{"formula": "unmodified copper (111)", "case": "ordered monolayer of the phosphonic acid C12H24F3O3P (R-PO(OH)2 → RPO3H* + ½ H2, R = 12,12,12-trifluorododecyl), packing density 3.64 molecules/nm², 1 per supercell", "xc": "rev-vdW-DF2", "remark": "this kind of calculation missed its lab check; such tilts were far too large", "inclination of the molecular tails to the surface normal [degrees]": 52}
{"formula": "bare Cu2O(111)", "case": "ordered monolayer of the amine C10H6F17N (R-NH2 → RNH2*, R = 1H,1H,2H,2H-perfluorodecyl), 1.61 molecules per nm², 1 per cell", "xc": "rev-vdW-DF2", "remark": "this kind of calculation missed its lab check; such tilts were far too large; a non-stoichiometric surface may be more stable; includes a rearrangement of the surface; the reference surface relaxed to a lower form", "inclination of the molecular tails to the surface normal [degrees]": 71}
{"formula": "pristine (0001) face of the α polymorph of Al₂O₃", "case": "ordered monolayer of the carboxylic acid C12H24O3 (R-COOH → RCOO* + H*, R = 11-hydroxyundecyl, H* on a surface anion), packing density 2.56 molecules/nm², 1 per supercell", "xc": "rev-vdW-DF2", "remark": "this kind of calculation missed its lab check; such tilts were far too large", "inclination of the molecular tails to the surface normal [degrees]": 61}
{"formula": "clean TiN(100)", "case": "ordered monolayer of the phosphonic acid C11H25O3P (R-PO(OH)2 → RPO3H* + ½ H2, R = undecyl), packing density 3.74 molecules/nm², 1 per supercell", "xc": "rev-vdW-DF2", "remark": "this kind of calculation missed its lab check; such tilts were far too large", "inclination of the molecular tails to the surface normal [degrees]": 50}
{"formula": "unmodified ruthenium (0001)", "case": "ordered monolayer of the alkyne C14H26 (R-C≡CH → RCC* + ½ H2, R = dodecyl), packing density 3.97 molecules/nm², 1 per supercell", "xc": "rev-vdW-DF2", "remark": "this kind of calculation missed its lab check; such tilts were far too large", "inclination of the molecular tails to the surface normal [degrees]": 47}
{"formula": "pristine anatase TiO₂(101)", "case": "ordered monolayer of the carboxylic acid C13H26O2 (R-COOH → RCOO* + H*, R = dodecyl, H* on a surface anion), packing density 2.58 molecules/nm², 1 per supercell", "xc": "rev-vdW-DF2", "remark": "this kind of calculation missed its lab check; such tilts were far too large", "inclination of the molecular tails to the surface normal [degrees]": 63}
{"formula": "bare monoclinic HfO2(-111)", "case": "ordered monolayer of the phosphonic acid C4H11O3P (R-PO(OH)2 → RPO3H* + H*, R = butyl, H* on a surface anion), 2.29 molecules per nm², 1 per cell", "xc": "rev-vdW-DF2", "remark": "this kind of calculation missed its lab check; such tilts were far too large; protons moved, so the layer isn't quite the equation's product", "inclination of the molecular tails to the surface normal [degrees]": 86}
{"formula": "unmodified tungsten (110)", "case": "ordered monolayer of the amine C10H6F17N (R-NH2 → RNH2*, R = 1H,1H,2H,2H-perfluorodecyl), packing density 2.36 molecules/nm², 1 per supercell", "xc": "rev-vdW-DF2", "remark": "this kind of calculation missed its lab check; such tilts were far too large", "inclination of the molecular tails to the surface normal [degrees]": 56}
{"formula": "bare Mo(110)", "case": "ordered monolayer of the alcohol C18H38O (R-OH → RO* + ½ H2, R = octadecyl), 3.58 molecules per nm², 1 per cell", "xc": "rev-vdW-DF2", "remark": "this kind of calculation missed its lab check; such tilts were far too large", "inclination of the molecular tails to the surface normal [degrees]": 52}
{"formula": "unmodified cobalt (0001)", "case": "ordered monolayer of the phosphonic acid C8H19O3P (R-PO(OH)2 → RPO3* + H2, R = octyl), packing density 4.76 molecules/nm², 1 per supercell", "xc": "rev-vdW-DF2", "remark": "this kind of calculation missed its lab check; such tilts were far too large", "inclination of the molecular tails to the surface normal [degrees]": 38}
{"formula": "unmodified silver (111)", "case": "ordered monolayer of the carboxylic acid C9H18O2 (R-COOH → RCOO* + ½ H2, R = octyl), packing density 4.63 molecules/nm², 1 per supercell", "xc": "rev-vdW-DF2", "remark": "this kind of calculation missed its lab check; such tilts were far too large", "inclination of the molecular tails to the surface normal [degrees]": 38}
{"formula": "bare Ir(111)", "case": "ordered monolayer of the phosphonic acid C12H27O3P (R-PO(OH)2 → RPO3H* + ½ H2, R = dodecyl), 3.93 molecules per nm², 1 per cell", "xc": "rev-vdW-DF2", "remark": "this kind of calculation missed its lab check; such tilts were far too large", "inclination of the molecular tails to the surface normal [degrees]": 48}
{"formula": "clean (001) surface of monoclinic WO₃", "case": "ordered monolayer of the sulfonic acid C8H18O3S (R-SO3H → RSO3* + H*, R = octyl, H* on a surface anion), packing density 1.84 molecules/nm², 1 per supercell", "xc": "rev-vdW-DF2", "remark": "this kind of calculation missed its lab check; such tilts were far too large; protons moved, so the layer isn't quite the equation's product", "inclination of the molecular tails to the surface normal [degrees]": 65}
{"formula": "unmodified gold (111)", "case": "ordered monolayer of the thiol C11H24S (R-SH → RS* + ½ H2, R = undecyl), packing density 4.58 molecules/nm², 1 per supercell", "xc": "rev-vdW-DF2", "remark": "this kind of calculation missed its lab check; without the metal adatoms that real thiolates bind; such tilts were far too large; without the herringbone reconstruction", "inclination of the molecular tails to the surface normal [degrees]": 38}
{"formula": "(101)-oriented α-cristobalite SiO₂ with 4.9 × 10¹⁴ single ≡Si-OH groups per cm²", "case": "ordered monolayer of the silanetriol C6H3F5O3Si (O-H* + R-Si(OH)3 → O-Si(OH)2R* + H2O, R = pentafluorophenyl), packing density 2.45 molecules/nm², 1 per supercell", "xc": "rev-vdW-DF2", "remark": "this kind of calculation missed its lab check; such tilts were far too large; the silanes aren't cross-linked", "inclination of the molecular tails to the surface normal [degrees]": 62}
{"formula": "H-passivated Ge(100)-2×1 surface with H–Ge–Ge–H dimers", "case": "ordered monolayer of the alkene C13H26 (Ge-H* + R-CH=CH2 → Ge-CH2CH2R*, R = undecyl), packing density 3.13 molecules/nm², 1 per supercell", "xc": "rev-vdW-DF2", "remark": "this kind of calculation missed its lab check; such tilts were far too large", "inclination of the molecular tails to the surface normal [degrees]": 58}